Simulation summary

[DFT-r2SCAN] orthorhombic NiKO (Fmmm, No. 69): modulus of elasticity in shear = 15 GPa, elastic modulus = 40 GPa
[DFT-r2SCAN] tetragonal Ti2BaAs2O (P4/mmm, No. 123): modulus of elasticity in shear = 45 GPa, elastic modulus = 114 GPa
[r2SCAN+rVV10] cubic MnSr2GeO6 (Fm-3m, No. 225): modulus of elasticity in shear = 134 GPa, elastic modulus = 329 GPa
[r2SCAN+rVV10] tetragonal Pb2Nb5Te2 (I4/mmm, No. 139): modulus of elasticity in shear = 21 GPa, elastic modulus = 56 GPa
[DFT-r2SCAN] TcSi15N32 (R-3): modulus of elasticity in shear = 339 GPa, elastic modulus = 765 GPa
[r2SCAN+rVV10] trigonal ZnIr2Sr2 (P-3m1, No. 164): modulus of elasticity in shear = 21 GPa, elastic modulus = 55 GPa
[r2SCAN+U] cubic Ga3FeO6 (Ia-3, No. 206): modulus of elasticity in shear = 89 GPa, elastic modulus = 234 GPa
[DFT-r2SCAN] tetragonal bismuth copper oxysulfide (BiCuOS) (P4/nmm, No. 129): modulus of elasticity in shear = 37 GPa, elastic modulus = 99 GPa